DFT (PBEsol) gives a sheet of Cu3SnO4 (remark: doubtful: the cell and its end members may not have kept one structure) a ΔE<sub>mix</sub> vs. isostructural 2D SnO and 2D CuO of 10.14 meV atom⁻¹.